{"compound": "ScCu2InO4", "space_group": "C2/m, no. 12", "method": "PET-OMAD-S (machine-learned potential)", "atomic volume [Å^3/atom]": 13.1}